Computed values

crystal & symmetry & case & theory & remark & substitution energy [eV] \\
\hline
hexagonal WSi2 & P6_222 & point defect Rh_{W}, 1 in every 9 substituted & LDA & doubtful: it includes the strain energy of another functional's geometry & 0.95 \\
Nb6NiAu & Pm-3 & point defect Co_{Ni}, 1 in every 4 substituted & AM05 & doubtful: it includes the strain energy of another functional's geometry & 0.02 \\
Ga5Al3Sb8 & Cmm2 & As substituting for Sb (next to 3 Al and 1 Ga), 1 in 16 & r²SCAN & - & -0.46 \\
TiAu2 & I4/mmm & point defect As_{Ti}, 1 in every 9 substituted & MACE-MPA-0 (machine-learned potential) & - & 2.27 \\
BiTeO3I & P2_1/c & point defect Sb_{Bi}, 1 in every 4 substituted & HSE06+D3(BJ) & doubtful: it includes the strain energy of another functional's geometry & 0.42 \\
altaite (PbTe) & - & point defect Au_{Pb}, 1 in every 16 substituted & r²SCAN & - & 2.12 \\
Sc3InGaN5 & R3m & point defect Cd_{In}, 1 in every 4 substituted & PBEsol & - & 1.58 \\
ordered InAs0.4Sb0.6 & Cm & point defect Si_{Sb} (site 2 of 3), 1 in every 9 substituted & r²SCAN & doubtful & 1.19 \\
SrRhZnIn & R3m & point defect Pt_{Rh}, 1 in every 8 substituted & r²SCAN & - & -0.88 \\
InGa3Te3Se & P3m1 & point defect Bi_{Se}, 1 in every 4 substituted & BEEF-vdW & doubtful: it includes the strain energy of another functional's geometry & 1.82 \\
Ga5AlP5As & P3m1 & point defect N_{P} (site 1 of 5), 1 in every 15 substituted & PBEsol+D3 & doubtful: it includes the strain energy of another functional's geometry & 0.70 \\
MgZrNi2Bi2 & Fdd2 & point defect Nb_{Zr}, 1 in every 4 substituted & PBEsol & - & 1.71 \\
rhombohedral BiAlO3 & - & point defect Au_{Al}, 1 in every 8 substituted & PBEsol & - & 10.01 \\
Ba3MnSb2O9 & P-3m1 & point defect Mo_{Sb}, 1 in every 4 substituted & SCAN+rVV10 & doubtful: it includes the strain energy of another functional's geometry & -1.95 \\
YCoGa & P31m & In substituting for Ga, 1 in 9 & r²SCAN & doubtful: the cells may differ in a second way, such as a distortion that only some of them made, so their differences needn't come from the stated change & 0.31 \\
chalcopyrite CuGaS2 & - & point defect C_{S}, 1 in every 16 substituted & HSE06 & doubtful: it includes the strain energy of another functional's geometry & 4.81 \\